Simulation summary

* a free-standing (100) film of 3 cation layers cut from polar orthorhombic (Pca21) Hf0.5Zr0.5O2, polar axis c, Hf and Zr in alternate planes, bare, faces named by its polarization as cut: HSE06 on r2SCAN+rVV10 geometries (remark: not checked against measurements; the film left that phase as it relaxed, and what it became depends on the search) slab energy in excess of the bulk crystal divided by the total area of both surfaces 1.334 J/m^2, energy above the bulk monoclinic (P21/c) polymorph 774.1 meV per cation, vacuum level difference between the polar faces (positive minus negative) 0.00 eV
* reaction MoH2(Cp)* → MoH2* + (Cp)* on Si-terminated tetragonal MoSi2(112): harmonic transition-state theory on r2SCAN+rVV10//rev-vdW-DF2 (remark: the same calculation in rev-vdW-DF2 missed its lab check on barriers; a much lower path may exist; the saddle is mainly another motion than the bond's breaking) log10(k1/s⁻¹), forward step, T = 200 °C -4.1, log10(k1/s⁻¹), forward step, T = 300 °C -0.9, log10(k1/s⁻¹), forward step, T = 400 °C 1.3
* an isolated pair of neutral W and Os atoms, lowest electronic state found, the interaction energy over the bare nuclei's repulsion: scalar-relativistic r2SCAN (remark: not checked against measurements; lacks spin-orbit coupling, which matters here) φ(r = 1.1 Å) 0.00223, φ(r = 1.2 Å) 0.00144, φ(r = 1.3 Å) 0.000908, φ(r = 1.4 Å) 0.000540, φ(r = 1.5 Å) 0.000291, φ(r = 1.6 Å) 0.000126
* a-In-Zn-O (cation ratio In:Zn = 5:1), O atom (bonded to 3 In and 1 Zn at 2.12 to 2.29 Å), defect-free quenched configuration #2: r2SCAN with semicore states (remark: such values missed their lab check; a learned potential made the glass; the sign means little, as η is near 1) C_Q (e²qQ/h) of ¹⁷O -3.76 MHz
* gas-phase reaction Ru(EtCp)Me(CO)2 + NH3 → Ru(EtCp)(NH2)(CO)2 + CH4: transition-state theory on ωB97M(2)//PBE0-D3(BJ) (remark: not checked against measurements; the barrier from the reactants' complex may be much higher) log10 of the pseudo-first-order rate constant in s⁻¹ at 100 Pa of co-reactant and 200 °C -24.6, log10 of the pseudo-first-order rate constant in s⁻¹ at 100 Pa of co-reactant and 300 °C -19.8, log10 of the pseudo-first-order rate constant in s⁻¹ at 100 Pa of co-reactant and 400 °C -16.4
* gas-phase reaction MoCl2(OiPr)3 → MoCl2(OiPr)2 + OiPr: a collision-limit estimate on PBE0-D3(BJ) (remark: not checked against measurements) upper-bound log10 k(p→∞) at 200 °C, with k in s⁻¹ -8.8, upper-bound log10 k(p→∞) at 300 °C, with k in s⁻¹ -3.7, upper-bound log10 k(p→∞) at 400 °C, with k in s⁻¹ -0.2
* silicon dangling bond with two N neighbors and one O neighbor, near the interface between Si(001) and Si₂N₂O, 3.4 Å into the amorphous Si2N2O from interface 2, total charge 0, reaction: Si-H + NH3 → Si-NH2 + H2: r2SCAN+rVV10 + transition-state theory with a kT/h prefactor (remark: one path at one site in one model; the bonds that change differ from those named; not checked against measurements) log10(kf/s⁻¹) with zero-point energy correction at 125 °C -14.1, log10(kf/s⁻¹) with zero-point energy correction at 400 °C -2.8, log10 of the ZPE-corrected reverse rate constant in s⁻¹ at 125 °C 1.3, log10 of the ZPE-corrected reverse rate constant in s⁻¹ at 400 °C 6.3
* titanium disilicide (space group Cmcm, No. 63), interstitial F (Fᵢ) diffusion, in the direction of most rapid transport, [001]: RPBE + harmonic transition-state theory on rescaled r2SCAN geometries and vibrations (remark: not checked against measurements; most of the impurity would be trapped at vacancies, so a measured diffusivity would be lower) log₁₀[D(100 °C)/(m² s⁻¹)] -11.5, log₁₀[D(400 °C)/(m² s⁻¹)] -9.4, log₁₀[D(800 °C)/(m² s⁻¹)] -8.4, activation energy for diffusion from the Arrhenius slope at 400 °C 0.35 eV, log₁₀ of the diffusivity prefactor in m²/s at 400 °C -6.8